Calculated properties

Calculations on substitutional Mg on the B site neighboring the N vacancy in BN (space group No. 216) (charge +1, spin 1/2, about C3v symmetry, nucleus: B with 4 N at 1.54 to 1.61 Å, 2.37 Å from the atom with the most spin, mean of 6 alike) with PBEsol on HSE06 geometries yield an isotropic ¹¹B hyperfine coupling a of 4.99 MHz, an axial ¹¹B hyperfine coupling b (A∥ = a + 2b) of 1.01 MHz, a quadrupole coupling eQVzz/h of ¹¹B of 0.76 MHz and a net spin on the atom (in its Voronoi cell) of 0.008 electrons.